First-principles data

formula, case, functional, remark, ⁷¹Ga quadrupolar coupling constant C_Q [MHz]
amorphous InGaZnO4 (cooled at 3 K/ps), "Ga atom (bonded to 5 O; 3.33 Å from the defect) at an O vacancy holding one H (charge +1; as H on metal; the missing O was bonded to 2 In, 1 Ga and 1 Zn; nearest metals Ga at 1.6 Å, Zn at 2.0 Å, In at 2.2 Å, In at 2.6 Å and Zn at 3.3 Å)", LAK on r²SCAN geometries, such values missed their lab check; a learned potential made the glass, 12.3